magnesium cadmium zinc sulfide MgCd$_2$ZnS$_4$ in #156, (11$\bar{2}$0) facet, 6.0 Å thin film
functional: revPBE+D3(BJ)
calculated electronic band gap: 2.52 eV

InGa2Al3N6 in Cm, neutral Al vacancy (site 2 of 3), 36-atom cell
functional: r2SCAN meta-GGA
cell spin magnetic moment: 3.001 Bohr magnetons
max. atomic spin moment m$_s$: 0.504 Bohr magnetons

TlBiF4 in P21, neutral Tl-on-Bi antisite, 24-atom cell
functional: DFT (PBE)
average outward movement of the atoms coordinating the defect site: -0.072 Å
largest displacement of a host atom: 0.155 Å

Nb$_4$Zn$_2$AgAl$_6$Si$_3$ in #25
functional: DFT (PBEsol)
calculated electronic band gap: 0.00 eV

lithium zirconium lead oxide Li$_4$ZrPbO$_6$ in #5
functional: DFT (PBE)
excess enthalpy over a mechanical mixture of C2/c Li$_2$ZrO$_3$ and C2/c Li$_2$PbO$_3$: 16.74 meV per atom

HfZrCN in #160, neutral Hf vacancy, 28-atom supercell, referenced to the pure elements
functional: DFT (PBEsol)
formation energy: 6.07 eV

scandium indium nitride ScInN$_2$ in #166, (11$\bar{2}$0) facet, 4.9 Å thin film
functional: DFT (PBEsol)
mean NN distance: 2.181 Å
extent of the slab's atomic coordinates along the surface normal: 3.274 Å
smallest interatomic separation: 2.083 Å

Sn2SeS3 in P1
functional: DFT-LDA
volume per atom: 26.1 Å3/atom

Mg$_2$Cd$_2$S$_3$Se in #65, -1% biaxial strain in the (010) plane, {001} in the parent tetragonal cell
functional: DFT (PBE)
unit-cell parameter a: 7.623 Å
cell length b: 11.00 Å
cell length c: 3.810 Å

NiCu2Al3 in P-3m1, (10-10) surface, 10.7 Å film
functional: DFT (PBEsol)
mean NN distance: 2.468 Å
extent of the slab's atomic coordinates along the surface normal: 9.487 Å
smallest interatomic separation: 2.421 Å

zinc indium selenide in #82, substitutional Cd impurity at the In site (site 2 of 2), doped at 1 in 10, biaxially strained by -1% in the (001) plane
functional: DFT-LDA
calculated largest eigenvalue gap in the neighborhood of the Fermi level: 0.869 eV
calculated E$_{LUMO}$ − E$_{HOMO}$: 0.000 eV
experiment: undoped ZnIn2Se4 (defect chalcopyrite, I-4): band gap = 1.82 eV (photoelectric)

intermetallic Cu$_4$Al$_3$ in #166, (11$\bar{2}$0) facet, 6.7 Å thin film
functional: EAM (force field)
γ$_{surf}$: 1.21 J/m^2

intermetallic Hg$_3$In in #59, (100) facet, 8.5 Å thin film
functional: DFT (PBE)
γ$_{surf}$: 0.18 J/m^2

tantalum diarsenide in #12, neutral Ta vacancy, 36-atom host supercell
functional: r2SCAN meta-GGA
calculated E$_{LUMO}$ − E$_{HOMO}$: 0.000 eV

Cd2Hg6SeSTe6 in R3m
functional: Stillinger-Weber (force field)
VRH shear modulus G: 17.19 GPa
Hill-averaged Young's modulus: 45.84 GPa
second-order elastic constant C$_{11}$: 71.02 GPa
second-order elastic constant C$_{12}$: 35.18 GPa
second-order elastic constant C$_{13}$: 31.81 GPa
second-order elastic constant C$_{33}$: 72.84 GPa

tin copper oxide SnCuO$_2$ in #99, sheet, 4 ML
functional: PBE+D3(BJ)
mean NN distance: 2.031 Å
height difference Δz between the highest and lowest atoms: 13.98 Å
mean layer spacing: 4.152 Å

ScGaAl2P4 in P4/mmm, neutral Ga vacancy, under +3% of biaxial strain in the (001) plane, 32-atom cell
functional: DFT (PBE)
density of states within about 0.4 eV of the Fermi energy: 0.375 states/eV per atom

Sn$_2$SiGeO$_8$ in #47
functional: SevenNet-0 (machine-learned potential)
ΔE$_f$: -1.77 eV atom⁻¹

Nb$_2$CN in #44
functional: DFT (PBE)
density of states within about 0.4 eV of the Fermi energy: 0.502 states/eV per atom

ζ′-Au$_5$Sn, substitutional In impurity at the Sn site, 1/4 substitution
functional: MACE-MPA-0 (machine-learned potential)
substitution energy: -0.31 eV

potassium mercury arsenide KHgAs in #194, neutral K vacancy, 24-atom host supercell
functional: r2SCAN meta-GGA
average outward movement of the atoms coordinating the defect site: -0.021 Å
largest displacement of a host atom: 0.114 Å

InGaNAs in R3m, neutral In-on-As antisite, 28-atom cell, from the pure elements
functional: PET-MAD-S 1.6 (machine-learned potential)
formation energy: 2.74 eV

gallium nitride, (110) film, ~8 Å thick, outermost Ga replaced by Al
functional: HSE06@PBE
E$_{vac}$ − E$_{CBM}$: 3.28 eV

HfSnO4 in P-4m2, Ta substituting for Sn, 1 in 4
functional: r2SCAN meta-GGA
substitution energy: -3.46 eV